| crystal | symmetry | system | functional | remark | result |
|---|---|---|---|---|---|
| low-density a-InGaZnO<sub>4</sub> model with ρ = 5.53 g·cm⁻³ | - | Zn atom (bonded to 4 O; 2.77 Å from the defect) at an O vacancy (charge +2; the missing O was bonded to 2 In and 1 Zn; nearest metals Zn at 2.8 Å, In at 2.9 Å, Zn at 3.2 Å, In at 3.3 Å and Ga at 3.6 Å) | HSE06 on r²SCAN geometries | such values missed their lab check; a learned potential made the glass | C_Q (e²qQ/h) of ⁶⁷Zn 30.0 MHz |
| initially bare Cu(110), after adsorbing 11.2 Cl per nm² | - | reaction HCl(g) → Cl(surface) + 1/2 H2(g), 0.72 nm² cell | rev-vdW-DF2//r²SCAN+rVV10 | r2SCAN+rVV10 missed its lab check; a rebuilt layer, which a real surface needn't reach | ΔE<sub>r</sub> averaged over coverage from 0 to this value -0.82 eV |
| an isolated pair of neutral Kr and Ir atoms | - | lowest electronic state found, classical scattering by the repulsive part of the potential, by centre-of-mass energy | scalar-relativistic r²SCAN | not checked against measurements | transport cross-section σ<sub>tr</sub> at E = 100 eV 4.95 Å²; transport cross-section σ<sub>tr</sub> at E = 300 eV 3.25 Å²; transport cross-section σ<sub>tr</sub> at E = 1000 eV 1.86 Å²; transport cross-section σ<sub>tr</sub> at E = 3000 eV 1.02 Å² |
| reaction MoCp(CO)2(NO)* → Mo(CO)2(NO)* + (Cp)* on Mo(321) | - | - | r²SCAN+rVV10//rev-vdW-DF2 | the same calculation in rev-vdW-DF2 missed its lab check; it probably has a faster way to split; only an estimate, as no saddle converged; further bonds break past the saddle | intrinsic activation energy of the surface step, from the adsorbed reactant 1.44 eV; apparent activation energy relative to the gas-phase reactant -5.64 eV |
| amorphous SiO<sub>2</sub> surface bearing 4.1 OH groups per nm² | - | reaction O-H* + MoO2Cl2 → O-MoO2Cl* + HCl at a full inhibitor layer of (dimethylamino)trimethylsilane (bound by SiMe3(NMe2) + H* → SiC3H9* + C2H7N; 2.8 per nm²), less one molecule per cell,, surface cell area 1.45 nm² | rev-vdW-DF2//r²SCAN+rVV10 | not checked against measurements; one patch of a glass that a learned potential made; the slab has a lower form | transition-state energy relative to the separated reactants 0.39 eV; energy barrier with respect to the adsorbed state 0.74 eV; reaction energy with the products still adsorbed, referenced to the separated reactants -0.05 eV; reaction energy between isolated reactants and isolated products 0.23 eV |
| CCHC(C)CHCHCC adsorbed on the Ru (0001) facet | - | - | RPBE//rev-vdW-DF2 | the same calculation in rev-vdW-DF2 missed its lab check | formation energy relative to CH<sub>4</sub>(g) and H<sub>2</sub>(g) 11.11 eV |
| 3C-silicon carbide | - | cadmium dopant on a carbon site, defect charge +4, carrier-phonon scattering not included | HSE06 (partly with r²SCAN force constants) + T-matrix and Boltzmann transport | the same calculation in r2SCAN missed its lab check on dopants that give free carriers; the defect's scattering is probably a little low; from a small supercell, whose images affect the defect strongly; rough, as an atom is too loosely held to be harmonic | number density of defects degrading the 300 K lattice thermal conductivity by 10% 2.7e+18 cm^-3; number density of defects degrading the 300 K lattice thermal conductivity by 50% 4.4e+19 cm^-3 |
| CH<sub>2</sub>NH<sub>2</sub>_ads → CHNH<sub>2</sub>_ads + H_ads on aluminum-terminated Al<sub>3</sub>Ti(110) | - | - | harmonic transition-state theory on rev-vdW-DF2 | this method missed its lab check on barriers | log10 k<sub>fwd</sub> (s⁻¹) at 200 °C 3.9; log10 k<sub>fwd</sub> (s⁻¹) at 300 °C 5.5; log10 k<sub>fwd</sub> (s⁻¹) at 400 °C 6.6; log10 of the site-normalized backward rate constant in s⁻¹ at unit coverages, 300 °C 10.6 |
| (Zn, Ta)-codoped AlN in the rocksalt structure (25% and 12.5% of cation sites, respectively) | - | stress-free, Al<sub>30</sub>Zn<sub>12</sub>Ta<sub>6</sub>N<sub>48</sub> SQS supercell, one configuration | r²SCAN+rVV10 | - | effective number of nearest neighbors of Al 5.7; d<sub>mean</sub>(Al), bond length 2.044 Å; effective number of nearest neighbors of Ta 5.6; d<sub>mean</sub>(Ta), bond length 2.066 Å; effective number of nearest neighbors of Zn 5.7; d<sub>mean</sub>(Zn), bond length 2.150 Å |
| wurtzite GaN alloyed with B at 8.33% of the cation sites | - | (0001) film, biaxial strain ε = +3%, one quasi-random cation arrangement in a Ga<sub>44</sub>B<sub>4</sub>N<sub>48</sub> cell | r²SCAN+rVV10 | - | mean Born effective charge of gallium at right angles to the c axis 2.67 e; mean Z*<sub>∥</sub>(Ga), parallel to c 2.79 e; mean Born effective charge of boron at right angles to the c axis 2.44 e; mean Z*<sub>∥</sub>(B), parallel to c 2.36 e; mean Born effective charge of nitrogen at right angles to the c axis -2.65 e; mean Z*<sub>∥</sub>(N), parallel to c -2.75 e |
| hydrogen-passivated Si(100)-2×1 surface with a single H on every dimer atom | - | N atom (in C6H18N3Zr; bonded to 2 C and Zr; one of 3 alike) of the adsorbed product of the step Si-H* + Zr(NMe2)4 → Si-Zr(NMe2)3* + HNMe2, surface coverage 0.85 nm⁻² | PBEsol ΔSCF on r²SCAN+rVV10 geometries | not checked against measurements; the product may have lower forms | core-level shift (CLS) of N 1s relative to N with 2 C and one Zr as bonded neighbours in the isolated Zr(NMe2)4 molecule 0.10 eV |
| non-crystalline SiO<sub>2</sub> layer over a non-crystalline InGaZnO<sub>4</sub> underlayer | - | O atom (bonded to 1 Si at 1.65 Å and 2 In at 2.17 to 2.18 Å; 3.1 Å from the defect's centre; 0.1 Å into the amorphous InGaZnO4 from the interface) at an O vacancy with added N (charge +4; spin moment 1 μB; 0.4 Å into the amorphous SiO2 from the interface) in a stack | HSE06 ΔSCF | atoms' shifts narrowly missed their lab check; one small model of the interface; the mean of any spin-split line; includes a wider rearrangement of the stack; atoms move off their sites; the passivant doesn't stay bonded at the defect | O 1s core-level shift relative to the same atom in the defect-free structure 2.04 eV |
| the reaction Ti(CH3)Cl3(g) + 4 Al(CH3)3(g) + 7/2 H2(g) → TiAl(s) + 3 Al(CH3)2Cl(g) + 7 CH4(g) | - | - | RPBE//rev-vdW-DF2 | this method missed its lab check, putting depositions too far uphill | electronic contribution to the reaction energy -5.65 eV; Δ<sub>r</sub>G at 200 °C, p<sub>i</sub> = 1 bar for every gas -5.37 eV; Δ<sub>r</sub>G at 300 °C, p<sub>i</sub> = 1 bar for every gas -5.44 eV; Δ<sub>r</sub>G at 400 °C, p<sub>i</sub> = 1 bar for every gas -5.49 eV |
| aqueous [Mn(NH<sub>3</sub>)<sub>6</sub>]²⁺ ion | - | octahedral coordination, spin sextet | ωB97M-V/SMD//B3LYP-D4 with no outer waters | - | intrinsic atomic orbital (IAO) charge of the Mn atom 1.41 e; mean IAO partial charge per coordinated ammonia molecule 0.10 e; IAO charge on the most positive H 0.324 e; electron spin population at the manganese centre 4.80 |
| free-standing ZrO<sub>2</sub> slab (parent phase: tetragonal P42/nmc, orientation: (100), cation layers: 8) | - | indexed in a 3.6 × 3.6 × 5.2 Å basis, double-sided H<sub>2</sub>O adsorption, 1 per side per 37 Å² cell | r²SCAN+rVV10 | this method missed its lab check; it may have no barrier to the lower form; only metastable | surface energy per unit area (mean of both faces, relative to the crystal and free H2O at 0 K) 0.94 J/m² |
| L12 Al<sub>3</sub>Sc Σ5 (310)[001] STGB containing Mn substituted for Sc | - | solute concentration per unit boundary area: 0.95 nm⁻² | r²SCAN + Landauer transport | this method missed its lab check on pure metals' clean boundaries; what a magnetic solute adds depends strongly on the functional; may not be converged | change in specific resistance relative to the clean grain boundary 0.15 fΩ m²; specific resistance (resistance × area) 1.94 fΩ m²; 1 − T̄ (T̄ = mean electron transmission probability) 52.9 %; conductance per area from the Landauer formula 0.2725 ×10¹⁵ S/m² |
| beta-silicon nitride | - | defect pair of a phosphorus dopant on a silicon site and a phosphorus dopant on a silicon site, charge-state-specific ground-state geometry | DFT (r2SCAN) | not checked against measurements | Ω<sub>rel</sub> at q = 0 -1.3 Å3; dE_f/dε for biaxial strain in the (001) plane, tension positive, q = 0 -92 meV/%; strain sensitivity of the defect formation energy under [100] uniaxial tensile stress, signed minimum over orientations (q = 0) -56 meV/%; strain derivative of the defect formation energy for uniaxial stress along [100] (tensile strain positive), charge state 0, maximum over defect orientations 16 meV/% |
| regular Si-N bond near the interface of nitrided SiO2 on Si(001) | - | 1.5 Å into the amorphous SiO2 from interface 1, total charge 0, reaction: Si-N + H2O → Si-OH + H-N | r²SCAN+rVV10 | one path at one site in one model; not checked against measurements | energy change from the isolated neutral site and gaseous H<sub>2</sub>O to the initial state 0.32 eV; transition-state energy relative to the isolated neutral site and gas-phase H<sub>2</sub>O 1.49 eV; relative energy of the final state (zero: separated neutral site and H<sub>2</sub>O gas molecule) 0.54 eV |
| amorphous Ga<sub>2</sub>O<sub>3</sub> | - | O atom (bonded to 3 Ga; 2.58 Å from the defect) at interstitial H (charge -1; as H on metal; nearest metals Ga at 1.6 Å, Ga at 2.1 Å, Ga at 2.8 Å, Ga at 2.8 Å and Ga at 3.5 Å) | LAK on r²SCAN geometries | such values missed their lab check; a learned potential made the glass; usually not the lowest form at this charge | ¹⁷O quadrupolar coupling constant C_Q 4.70 MHz |
| gaseous GaMe2(NEtMe) | - | name: (ethylmethylamido)dimethylgallium | ωB97M-V//ωB97X-D3(BJ) | - | IP_vert 7.81 eV |
| gas-phase electron-impact dissociative ionization GaH(OH)<sub>2</sub> + e⁻ → H⁺ + Ga(OH)<sub>2</sub> + 2e⁻ | - | - | r²SCAN-D4//ωB97X-D3(BJ) | not checked against measurements | 0 K thermochemical limit for the reaction 16.84 eV |
| the gas-phase dissociative electron attachment e⁻ + MoCl2(OMe) → MoCl(OMe) + Cl⁻ | - | - | PBE0-D3(BJ)//ωB97X-D3(BJ) | not checked against measurements | 0 K thermochemical limit for the reaction 0.69 eV |
| [Ni(C<sub>2</sub>H<sub>7</sub>O<sub>7</sub>P<sub>2</sub>)(H<sub>2</sub>O)<sub>5</sub>]+ (solvent: water) | - | octahedral, triplet, ligand bound by 1 phosphoryl O, protonated at alcohol O and phosphoryl O ×3; ligand, in any protonation state: 1-hydroxyethane-1,1-diphosphonate | B3LYP-D4/C-PCM with no outer waters | - | highest harmonic frequency 3825 cm^-1 |
| Si segregant at the Σ11 (113)[1-10] STGB in fcc Rh | - | areal solute density 1/0.84 nm⁻² | DFT (r2SCAN) | this method missed its lab check | lowest segregation energy, referenced to a substitutional site in bulk Rh (negative values favour segregation) -0.30 eV |
| the reaction CH3NC(CH3)NCH2* → CH3NC(CH3)NCH* + H* on Co(0001) | - | - | harmonic transition-state theory on r²SCAN+rVV10//rev-vdW-DF2 | the same calculation in rev-vdW-DF2 missed its lab check on barriers | log10 k<sub>fwd</sub> (s⁻¹) at 200 °C 11.6; log10 k<sub>fwd</sub> (s⁻¹) at 300 °C 11.9; log10 k<sub>fwd</sub> (s⁻¹) at 400 °C 12.1; log10 of the site-normalized backward rate constant in s⁻¹ at unit coverages, 300 °C 8.7; log10 of the fraction of gas-phase collisions with the surface that lead to reaction at 300 °C 0.0 |
| cubic scandium oxide | Ia-3, No. 206 | scandium-site vacancy, charge-state-specific ground-state geometry | hybrid DFT (HSE06) | the supercell may bias an open shell's anisotropy; not checked against measurements | P<sub>min</sub> (q = 0), lowest principal value of the elastic dipole tensor P<sub>ij</sub> (P > 0 for expansion) -3.1 eV; intermediate eigenvalue of the elastic dipole tensor in charge state 0 (positive for lattice expansion) 7.5 eV; elastic dipole tensor, max. principal value (q = 0, > 0 for expansion) 9.7 eV |
| clean Ge(001)-2×1 | - | reaction Ge2H6(g) → GeH3* + GeH3* (dissociative adsorption; the two halves go to facing atoms of two dimer rows) at whichever two nearby dimer atoms give the lowest path (bare Ge and bare Ge), 2.56 nm² cell | r²SCAN+rVV10 | not checked against measurements | E<sub>ads</sub> before reaction (negative = bound) -0.61 eV; reaction energy relative to the separated reactants -1.55 eV; E<sub>rxn</sub> at the most stable site found (product vs. separated reactants) -1.97 eV |
| gaseous Pd(allyl)(NH2) | - | name: (allyl)(amido)palladium | ωB97X-D3(BJ) | - | ZPVE 2.639 eV |
| TiI4 on am-HfO2 with a surface OH concentration of 6.7×10¹⁴ cm⁻² | - | associative (non-dissociative) adsorption at 0.84 nm⁻² | rev-vdW-DF2//r²SCAN+rVV10 | not checked against measurements; one small patch, and a learned potential made the glass | adsorption energy (negative if bound) -1.69 eV |
| CH<sub>3</sub>C(CH<sub>2</sub>)OH adsorbed on the Ir (211) facet | - | - | RPBE//rev-vdW-DF2 | the same calculation in rev-vdW-DF2 missed its lab check | adsorption energy E<sub>ads</sub> (negative = bound) -1.01 eV; formation energy E<sub>f</sub> with respect to gaseous CH<sub>4</sub>, H<sub>2</sub>O and H<sub>2</sub> 2.71 eV |
| a 6-atom Mo cluster on monolayer MoSe2 | - | lowest form found, unreacted with the surface | r²SCAN+rVV10 | this method missed its lab check; rests on an intact structure that is metastable against reacting with the surface | energy per atom to break the cluster up completely into isolated adatoms on the surface 2.28 eV; ΔE for detaching one adatom to infinite separation on the surface 3.42 eV; excess energy per atom relative to the bulk metal 2.74 eV; mean adsorption energy per atom relative to free atoms (positive = exothermic) 3.24 eV; fragmentation energy into adsorbed clusters of 4 and 2 atoms 4.62 eV; fragmentation energy into adsorbed clusters of 3 and 3 atoms 5.45 eV |
| arsenic triselenide | C2/m, No. 12 | molybdenum dopant on an arsenic site, Wyckoff letter i, multiplicity 4, bonded to 6 Se, mean bond length 2.68 Å | hybrid DFT (HSE06) | this method missed its lab check on levels | zero-phonon line energy E<sub>ZPL</sub> for capture of an electron by the defect with charge +1 0.74 eV; relaxation energy E<sub>rel</sub> (electron capture, initial charge +1) 0.15 eV; average phonon energy for electron capture in charge state +1 21 meV; Huang–Rhys factor (lower bound) for electron capture in the +1 charge state 7.1; classical barrier for nonradiative electron capture in the +1 charge state 0.58 eV; emission peak energy for radiative electron capture in charge state +1 0.59 eV |